r²SCAN predicts that tetragonal HfTaMnFe in #99 has a quadrupole coupling size (Ta) of 267 MHz, a highest NQR line (Ta) of 57.2 MHz, a field gradient Vzz (Mn) of 1.20 ×10²¹ V/m², a field gradient's asymmetry (Mn) of 0.00, a quadrupole coupling size (Mn) of 9.55 MHz and a highest NQR line (Mn) of 2.86 MHz.

r2SCAN+rVV10 predicts that monoclinic La$_{6}$As$_{5}$Te in #12 has a states at the Fermi level per eV per atom of its element (La 5d) of 0.32, a states at the Fermi level per eV per atom of its element (La 4f) of 0.039, a states at the Fermi level per eV per atom of its element (As 4s) of 0.001, a states at the Fermi level per eV per atom of its element (As 4p) of 0.052, a states at the Fermi level per eV per atom of its element (Te 5s) of 0.001 and a states at the Fermi level per eV per atom of its element (Te 5p) of 0.039.

r²SCAN predicts that tetragonal MgTaPd$_{2}$ in #123 has a nearest neighbours (Mg–Pd) of 2.76 Å and a nearest neighbours (Ta–Pd) of 2.81 Å.

r2SCAN+U+rVV10 shifted to the HSE06 gap gives C7H9CoNO7 in P-1 a refractive index at long wavelengths of 1.74, an electronic permittivity of 3.02, a refractive index at 589 nm of 1.77, a birefringence at long wavelengths of 0.224, a birefringence at 589 nm of 0.250 and a Abbe number of 28.

HSE gives MnFe3Sn2(PO4)6 in R3 a sizes of the largest moments within atomic spheres (Mn) of 4.14 μB, a sizes of the largest moments within atomic spheres (Fe) of 3.99 μB and a sizes of the largest moments within atomic spheres (O) of 0.10 μB.

r²SCAN predicts that cubic CuTa$_{4}$Te$_{4}$Se$_{4}$ in #216 has a unscreened plasma energy of free electrons of 1.76 eV, a lowest plasmon of 1.45 eV, a width of clear window above plasmon of 0.00 eV, a sunlight absorbed by an opaque piece of 65 %, a daylight through a 10 nm film of 56 % and a mean interband ε2 from 800 to 2500 nm of 15.

r²SCAN gives hexagonal MgPtZn$_{4}$ in #191 a quadrupole coupling size (Zn) of 8.26 MHz and a highest NQR line (Zn) of 2.48 MHz.

r2SCAN+rVV10 gives monoclinic KPbPu$_{2}$Br$_{8}$ in #10 a computed whole band gap of the insulating spin of 3.97 eV.

r²SCAN predicts that monoclinic VRh$_{2}$Pt$_{8}$ in #12 has a plasma frequency of 4.06 eV, a rms Fermi velocity of 2.89 ×10⁵ m/s, a resistivity times mean free path of 9.78 ×10⁻¹⁶ Ω m², a lowest plasma frequency of 3.75 eV, a highest plasma frequency of 4.41 eV and a resistivity times mean free path along best axis of 8.50 ×10⁻¹⁶ Ω m².

r²SCAN gives Ba2B10O17 in P-1 a r2SCAN gap without the coupling of 6.47 eV.

r2SCAN+rVV10 gives monoclinic C$_{6}$H$_{4}$HgN$_{4}$S$_{2}$ in #15 a computed least direct gap of 2.52 eV and a computed band gap with spin-orbit coupling of 2.49 eV.

r2SCAN+rVV10 gives C3H12BN in P21/c a mean Bader basin volume (C) of 8.8 Å³, a mean Bader basin volume (H) of 7.6 Å³, a mean Bader basin volume (B) of 3.2 Å³ and a mean Bader basin volume (N) of 11.6 Å³.

r2SCAN+rVV10 predicts that orthorhombic Ba$_{2}$Sb$_{3}$ in #71 has a resistivity times mean free path along worst axis of 447 ×10⁻¹⁶ Ω m².

r²SCAN predicts that rhombohedral Cs$_{2}$Mg$_{3}$NpF$_{12}$ in #166 has a sizes of spin moments (with spin-orbit coupling, Np) of 2.46 μB.

r²SCAN gives YIr12B6 in R-3m a resistivity times mean free path along worst axis of 18.1 ×10⁻¹⁶ Ω m².

r²SCAN predicts that orthorhombic Fr$_{2}$Sb$_{3}$ in #69 has a r2SCAN gap without the coupling of 0.49 eV.